Formula, Symmetry, Case, Theory, Result
Sb3Se2, R-3m, -1.2% biaxial strain in the (0001) plane, r²SCAN, electronic density of states near the Fermi level (within about 0.2 eV) 0.578 states/eV per atom; strain energy Es 1.777 meV/atom; avg. in-plane stress (+ = tension) -0.879 GPa
ScYPtGa, Amm2, -, GGA-PBEsol, "electronic density of states near the Fermi level (within about 0.2 eV) 0.761 states/eV per atom; average Fermi velocity 3.134 10⁵ m/s; GH 33.09 GPa; Hill-averaged Young's modulus 88.44 GPa; orientationally averaged unscreened plasma frequency 3.295 eV; product of resistivity and electron mean free path, averaged over directions 15.50 10⁻¹⁶ Ω m²"